Calculated properties

an extra Cl atom in amorphous Ta75Si25, in one cell, at the most stable site, with nearby atoms Ta 2.39, Ta 2.44, Ta 2.51, Ta 2.51, Ta 2.60, Ta 2.80 Å away, without zero-point energy / r²SCAN (remark: not checked against measurements; a most stable site has a host atom moved to another place, and a lower one may have been missed; a learned potential made the glass) / E_sol (most stable site, per atom, vs. Cl2 gas): 0.97 eV
excess chlorine atom in a-Ta4N5, most favorable site in a single supercell, 2.43, 2.57, 2.72 and 3.11 Å from nearby Ta atoms, zero-point energy not included / r²SCAN (remark: not checked against measurements; a cell of the glass isn't fully settled; a most stable site has a host atom moved to another place, and a lower one may have been missed; a learned potential made the glass) / E_sol (most stable site, per atom, vs. Cl2 gas): -1.03 eV
excess nitrogen atom in a-Ta50Si20N30, in one cell, at the most stable site, with nearby atoms Si 1.72, Ta 2.03, Ta 2.15, Ta 2.16 Å away, without zero-point energy / RPBE on rescaled r2SCAN geometries (remark: not checked against measurements; a learned potential made the glass) / E_sol (most stable site, per atom, vs. N2 gas): -0.60 eV
excess argon atom in a-Ti35Si22N43, in one cell, at the most stable site, with nearby atoms Ti 2.62, N 2.65, Si 2.72, N 2.75, N 2.77, Ti 2.99, Ti 3.00, N 3.01, Ti 3.10, Ti 3.26 Å away, without zero-point energy / r²SCAN (remark: not checked against measurements; a most stable site has a host atom moved to another place, and a lower one may have been missed; a learned potential made the glass) / minimum solution energy per Ar atom, referenced to gaseous Ar: 2.93 eV